Calculated properties

Task: estimate the PBEsol+SOC result for Al1 Cr2 Fe1 in F-43m, cubic (remark: doubtful).
Answer: density of states within about 0.2 eV of the Fermi energy 0.755 states/eV per atom, maximum local spin moment 1.141 Bohr magnetons and max. abs. orbital moment on a single atom 0.026 Bohr magnetons

Q: What does OFR2 give for Ni substituting for Ti in TiAl2 in I41/amd (1 in 8)?
A: The density of states within about 0.4 eV of the Fermi energy is 0.465 states/eV per atom.

Task: estimate the PET-OMat-S (machine-learned potential) result for a neutral Sr vacancy (16-fold site) in Sr2Pd5P2 in P4/mmm (36-atom cell, from the pure elements).
Answer: defect formation enthalpy ΔHf 3.0 eV

Task: estimate the WC result for the Ca1 Ni2 P4 (010) surface in Fddd, orthorhombic (film 11.5 angstroms in thickness).
Answer: density of states within about 0.2 eV of the Fermi energy 0.421 states/eV per atom

Q: What does DFT-PBEsol give for the Sr(Ba) defect in Ba6 Hf1 O8 in Fm-3m, cubic (1 out of 12)?
A: The ΔE_sub is -0.2 eV.

Task: estimate the DFT-PBEsol result for Al1 Fe1 Ga4 in I4/mcm, tetragonal.
Answer: lattice parameter along the a axis 6.211 angstrom and unit-cell edge length c 9.492 angstrom

Task: estimate the DFT-PBEsol result for the Mo3 Ta1 Ti2 (11-20) surface in P3m1, trigonal (film 9.1 angstroms in thickness).
Answer: work function φ 4.6 eV

Task: estimate the SOGGA result for Ge2 N1 Sc2 Y2 in I4/mmm, tetragonal (remark: doubtful: it includes the strain energy of another functional's geometry).
Answer: E_form -1.3 eV/atom

Task: estimate the DFT-r2SCAN result for the neutral V(Se) defect (site 4 of 6) in Cd5 Mg3 Se8 in Pm, monoclinic (periodic cell with 32 atoms).
Answer: mean radial displacement of the defect's first coordination shell (positive outward) -0.237 angstrom and displacement d_max of the most displaced host atom 0.741 angstrom

Q: What does DFT-PBEsol give for Al1 Au1 Ca1 in P4/nmm, tetragonal?
A: The density of states within about 0.4 eV of the Fermi energy is 0.463 states/eV per atom.

Task: estimate the DFT-HSE06 result for the C1 Ga1 Ti2 (11-20) surface in R-3m, rhombohedral (film 7.6 angstroms in thickness).
Answer: density of states within about 0.2 eV of the Fermi energy 0.419 states/eV per atom

Task: estimate the DFT-HSE06 result for the Nb1 O4 V1 (010) surface in Pbcn, orthorhombic (film 17.2 angstroms in thickness).
Answer: magnetic moment per atom 0.3 μ_B/atom

Task: estimate the DFT-PBEsol result for the H(F) defect (site 1 of 3) in cryolite-type sodium hexafluoroscandate (1 out of 24).
Answer: ΔE_sub 5.0 eV

Task: estimate the r2SCAN+SOC result for the Ag1 B1 Pt2 (100) surface in P2_1/m, monoclinic (film 11.2 angstroms in thickness) (remark: doubtful: it includes the strain energy of another functional's geometry).
Answer: surface energy γ 1.5 J m-2

Q: What does DFT-r2SCAN give for the neutral V(P) defect (next to 1 Nb and 5 Ta) in Nb1 P6 Ta4 W1 in Imm2, orthorhombic (periodic cell with 36 atoms)?
A: The mean radial displacement of the defect's first coordination shell (positive outward) is 0.005 angstrom and the displacement d_max of the most displaced host atom is 0.051 angstrom.

Task: estimate the r2SCAN+rVV10 result for the neutral Zr(Ge) defect in Ge1 Si3 Ti1 Zr1 in C222_1, orthorhombic (36-atom cell, μi = μi(pure element)) (remark: doubtful: it includes the strain energy of another functional's geometry).
Answer: defect formation enthalpy ΔHf 0.9 eV

Task: estimate the SevenNet-0 (machine-learned potential) result for the (11-20) surface of SrNi2F6 in P-31m (10.4 Å film).
Answer: surface energy γ 0.6 J m-2

Task: estimate the DFT-HSE06 result for Au1 Ca3 Pd2 in Cmmm, orthorhombic.
Answer: density of states within about 0.4 eV of the Fermi energy 0.285 states/eV per atom

Task: estimate the DFT-r2SCAN result for the Si(Al) defect (site 1 of 2) in Al5 Ga1 P6 in P31m, trigonal (1 out of 15).
Answer: lattice parameter along the a axis 6.691 angstrom, unit-cell edge length c 6.306 angstrom, doped-site bond distance d_avg, averaged over the 4 nearest neighbours 2.299 angstrom and volume change per atom -0.671 %

Q: What does DFT (LDA) give for the (311) surface of Po in Pm-3m (8.0 Å film)?
A: The density of states within about 0.2 eV of the Fermi energy is 0.368 states/eV per atom.

Task: estimate the vdW-DF2 result for the Al(B) defect in B2 Mo2 Ta1 in P4/mbm, tetragonal (1 out of 12).
Answer: density of states within about 0.4 eV of the Fermi energy 0.451 states/eV per atom

Q: What does r2SCAN+rVV10 give for the Cr(Ti) defect in rutile (titania) (1 out of 8)?
A: The calculated occupied-unoccupied gap is 0.512 eV.

Task: estimate the DFT-r2SCAN result for the (10-10) surface of TiMo2 in P-3m1 (7.6 Å film).
Answer: density of states within about 0.2 eV of the Fermi energy 0.900 states/eV per atom

Task: estimate the r2SCAN+SOC result for the C3 Hf2 Nb2 (001) surface in C2/m, monoclinic (film 10.7 angstroms in thickness) (remark: doubtful: it includes the strain energy of another functional's geometry).
Answer: surface energy γ 2.4 J m-2

Task: estimate the SevenNet-0 (machine-learned potential) result for Cs2 O6 Pd1 Te1 in P-3m1, trigonal.
Answer: C44 3.35 GPa and νH 0.334

Q: What does DFT-HSE06 give for Nb14 W1 Zn1 in P4/mmm, tetragonal?
A: The density of states within about 0.4 eV of the Fermi energy is 0.861 states/eV per atom.

Task: estimate the DFT-r2SCAN result for the P(Te) defect (site 6 of 8) in Cd3 Hg5 Te8 in Cm, monoclinic (1 out of 16).
Answer: calculated occupied-unoccupied gap 0.000 eV

Task: estimate the DFT-PBEsol result for the Mo8 V3 (100) surface in C2/m, monoclinic (film 9.4 angstroms in thickness).
Answer: density of states within about 0.2 eV of the Fermi energy 0.841 states/eV per atom

Q: What does DFT-r2SCAN give for the neutral V(Pt) defect in Fr2 Pt1 Te2 in Immm, orthorhombic (periodic cell with 35 atoms)?
A: The M_tot per cell is 2 Bohr magnetons and the maximum local spin moment is 0.240 Bohr magnetons.

Task: estimate the DFT-r2SCAN result for the Nb(Ti) defect (8-fold site) in Ge3 Ti5 in P6_3/mcm, hexagonal (1 out of 20).
Answer: ΔE_sub 0.3 eV

Task: estimate the DFT-r2SCAN result for the neutral Sn(Zn) defect (6-fold site) in Ge1 O8 Sn1 Zn4 in C2/m, monoclinic (periodic cell with 28 atoms).
Answer: mean radial displacement of the defect's first coordination shell (positive outward) -0.052 angstrom and displacement d_max of the most displaced host atom 0.303 angstrom

Q: What does rVV10 give for C5 Ge2 Si3 in Imm2, orthorhombic?
A: The density of states within about 0.2 eV of the Fermi energy is 0.147 states/eV per atom.